{"compound": "3C-SiC", "space_group": "F-43m", "system": "Au on Si's site, net spin 2 μB at charge +1 and 3 μB at charge 0", "method": "r²SCAN + one-dimensional multiphonon theory with HSE06 coupling", "remark": "from an extrapolated curve; such values missed their lab check badly, and real capture can be far faster", "direct multiphonon-emission cross section for valence-band hole capture at 300 K, q = 0 [cm²]": 1.5e-15}